Simulation summary

| formula | space group | case | theory | remark | result |
|---|---|---|---|---|---|
| Ca2GeP2 | Cmc21 | - | r2SCAN meta-GGA | - | formation energy -0.94 eV per atom |
| hcp Ru | P63/mmc | - | r2SCAN meta-GGA | - | density of states N(E) averaged over approximately E_F ± 0.4 eV 0.794 states/eV per atom |
| FePd9Sn2 | P4/mmm | neutral Pd-on-Sn antisite, 24-atom cell | mBEEF | - | density of states N(E) averaged over approximately E_F ± 0.4 eV 0.707 states/eV per atom; electron spin polarization in an energy window around E_F -17.55 %; total magnetic moment per cell 9.628 Bohr magnetons; largest atomic spin magnetic moment 3.577 Bohr magnetons |
| barium zinc oxysulfide | Pca2₁ | (100) face, thickness t = 6.2 Å | HSEsol | doubtful: differences from other cells or methods may come from unequal k-meshes, smearings or other settings | computed E_g^dir 3.290 eV |
| LiCu₂AgCl₄ | I-4 | - | GGA-PBEsol | - | reflectivity at 589 nm 12.95 %; index of refraction at 589 nm 2.108; extinction coefficient k at 589 nm 0.160; index of refraction at 193 nm 2.181; extinction coefficient k at 193 nm 0.809 |
| LaRhGa | P6₃/mmc | (11-20) face, thickness t = 8.7 Å | HSE06 hybrid DFT | doubtful: it includes the strain energy of another functional's geometry | E_surf 1.11 J m-2 |
| CaTaNO₂ | I4/mcm | (100) face, thickness t = 10.9 Å | HSEsol | doubtful: it includes the strain energy of another functional's geometry | E_surf 1.34 J m-2 |
| Ag₇In | Fm-3m | Cd at the In position (Cd_In), 1 out of 4 | r²SCAN+rVV10 | doubtful: it includes the strain energy of another functional's geometry | ΔE_sub 0.04 eV |